Computed values

1. cubic In₂O₃, defect pair of a zinc atom occupying an indium lattice site and a zinc atom occupying an indium lattice site (Zn_In–Zn_In), charge 0, on the In site with 6 O at 2.13 to 2.23 Å, atom: O with 1 O at 1.52 Å, 1 Zn at 2.06 Å and 2 In at 2.43 to 2.45 Å, 2.1 Å from the defect: HSE06 ΔSCF on r2SCAN geometries (remark: such values missed their lab check) core-level O 1s binding-energy shift (relative to the perfect crystal) 2.14 eV
2. amorphous oxide of In and Ga in the atomic ratio 1:2, O atom (neighbours Ga at 1.84 Å (which has 4 O), Ga at 1.90 Å (4 O), In at 2.11 Å (5 O); 2.45 Å from the defect) at an O vacancy (charge +2; the missing O was bonded to 2 In and 2 Ga; nearest metals Ga at 2.3 Å, In at 2.4 Å, Ga at 2.4 Å, In at 2.4 Å and Ga at 3.3 Å): r2SCAN ΔSCF (remark: not checked against measurements; a learned potential made the glass; without the cell's charged background, about 0.2 eV higher per unit of positive charge) core-level O 1s binding-energy shift (relative to its element's mean in the defect-free film) 0.31 eV
3. amorphous In-Zn oxide (In:Zn = 1:2), O atom (of a hydroxyl; neighbours Zn at 2.05 Å (which has 5 O), In at 2.17 Å (6 O), Zn at 2.38 Å (5 O); H at 0.966 Å; 0.97 Å from the defect) at interstitial H (charge -1; as a hydroxyl; nearest metals Zn at 2.5 Å, In at 2.8 Å, Zn at 2.9 Å, Zn at 3.1 Å and In at 3.1 Å): LAK ΔSCF on r2SCAN geometries (remark: a learned potential made the glass; it may ionize in a larger cell; metals trap two of the electrons, and in HSE06 such forms are almost never as stable as charge +1; without the cell's charged background, about 0.2 eV higher per unit of positive charge) core-level O 1s binding-energy shift (relative to its element's mean in the defect-free film) 1.36 eV
4. nitrided SiO₂ layer on the basal faces of 4H-SiC, O atom (bonded to 2 Si at 1.63 Å with an angle of 122°; 4.3 Å from the defect's centre; 3.1 Å into the amorphous SiO2 from the interface at the Si face (0001) of 4H-SiC) at an O vacancy (charge 0; 5.4 Å into the amorphous SiO2 from the interface at the C face (000-1) of 4H-SiC) in a stack: PBEsol ΔSCF on HSE06 geometries (remark: atoms' shifts narrowly missed their lab check; one small model of the interface) core-level O 1s binding-energy shift (relative to the same atom without the defect) -0.06 eV, initial-state part of the O 1s shift (relative to the same atom without the defect) -0.04 eV, final-state (screening) part of the O 1s shift (relative to the same atom without the defect) -0.02 eV
5. amorphous oxide with a metal composition of In:Ga:Zn = 1:2:1, O atom (neighbours Ga at 1.84 Å (which has 4 O), Ga at 1.88 Å (5 O), In at 2.18 Å (5 O)), defect-free, quenched sample 5: HSE06 ΔSCF on r2SCAN geometries (remark: not checked against measurements; a learned potential made the glass) core-level O 1s binding-energy shift (relative to its element's mean in the defect-free film) 0.08 eV
6. bare hexagonal La2O3(0001), surface O atom (bonded to 3 La, and to N of the adsorbate; 0.6 Å above the adsorbate-free surface's top heavy atom) beside reacted NF3 (split into NO (with O from the slab, on La and O) and 3 × F (on La)), coverage 0.83 per nm²: HSE06 ΔSCF on r2SCAN+rVV10 geometries (remark: its lab check passed, but had no case like this; the substrate's O line converged slowly; other products may be lower; a little less sure, as it converged slowly) core-level O 1s binding-energy shift (relative to the substrate's own line) 3.80 eV
7. amorphous oxide of In and Ga in the atomic ratio 1:1, O atom (neighbours Ga at 1.86 Å (which has 4 O), Ga at 1.95 Å (6 O), In at 2.09 Å (6 O); 2.39 Å from the defect) at interstitial H (charge -1; as H on metal; nearest metals Ga at 1.5 Å, In at 2.0 Å, In at 2.8 Å, Ga at 3.1 Å and In at 3.5 Å): r2SCAN ΔSCF (remark: not checked against measurements; a learned potential made the glass; usually not the lowest form at this charge; without the cell's charged background, about 0.2 eV higher per unit of positive charge) core-level O 1s binding-energy shift (relative to its element's mean in the defect-free film) -0.66 eV
8. amorphous HfO2 on amorphous Al2O3, O atom (bonded to 3 Hf at 2.03 to 2.12 Å; 2.8 Å from the defect's centre; 5.8 Å into the amorphous HfO2 from the other interface) at interstitial H (charge -1; 4.2 Å into the amorphous HfO2 from the interface) in a stack: PBEsol ΔSCF on HSE06 geometries (remark: atoms' shifts narrowly missed their lab check; one small model of the interface; includes a wider rearrangement of the stack) core-level O 1s binding-energy shift (relative to the mean line inside the amorphous HfO2 without the defect) -0.26 eV, initial-state part of the O 1s shift (relative to the mean line inside the amorphous HfO2 without the defect) -0.31 eV, final-state (screening) part of the O 1s shift (relative to the mean line inside the amorphous HfO2 without the defect) 0.05 eV
9. TaN(001)/a-HfO₂/TaN(001) MIM structure with 4.8 added oxygen atoms per nm², added O atom (bonded to 4 Ta at 1.99 to 2.07 Å; 3.2 Å into the electrode from the electrode's outer plane) at interstitial O (3.2 Å into the electrode from the electrode's outer plane) in a stack: LAK ΔSCF on r2SCAN geometries (remark: atoms' shifts narrowly missed their lab check; one small model of the interface; the stack has a lower, rebuilt form; includes a wider rearrangement of the stack; the shift's zero is unsure by a few tenths of an eV; includes this model's interface dipole) core-level O 1s binding-energy shift (relative to the mean line 3 to 5.5 Å from the metal in the amorphous HfO2 without the defect) 0.27 eV
10. clean Cu(111), O atom (bonded to C and Si, and to Cu of the surface) of intact adsorbed SiPh(OMe)3, coverage 0.67 per nm²: PBEsol ΔSCF on r2SCAN+rVV10 geometries (remark: not checked against measurements) core-level O 1s binding-energy shift (relative to O bonded to C and Si in gaseous SiPh(OMe)3, after adding the adsorbate-free surface's work function) -0.21 eV
11. amorphous oxide with a metal composition of In:Ga:Zn = 3:1:1, O atom (neighbours Ga at 1.86 Å (which has 4 O), In at 2.03 Å (4 O), Zn at 2.07 Å (4 O); 2.88 Å from the defect) at an O vacancy (charge +2; the missing O was bonded to 4 In; nearest metals In at 2.2 Å, In at 2.5 Å, In at 2.6 Å, In at 2.7 Å and In at 3.1 Å): HSE06 ΔSCF on r2SCAN geometries (remark: not checked against measurements; a learned potential made the glass; without the cell's charged background, about 0.2 eV higher per unit of positive charge) core-level O 1s binding-energy shift (relative to its element's mean in the defect-free film) 0.78 eV
12. amorphous oxide with a metal composition of In:Ga:Zn = 1:4:1, O atom (of a hydroxyl; neighbours In at 2.11 Å (which has 5 O), In at 2.17 Å (5 O); H at 0.974 Å; 0.97 Å from the defect) at interstitial H (charge -1; as a hydroxyl; nearest metals Ga at 2.5 Å, In at 2.7 Å, In at 2.8 Å, In at 3.2 Å and Ga at 3.2 Å): LAK ΔSCF on r2SCAN geometries (remark: a learned potential made the glass; metals trap two of the electrons, and in HSE06 such forms are almost never as stable as charge +1; without the cell's charged background, about 0.2 eV higher per unit of positive charge) core-level O 1s binding-energy shift (relative to its element's mean in the defect-free film) 0.75 eV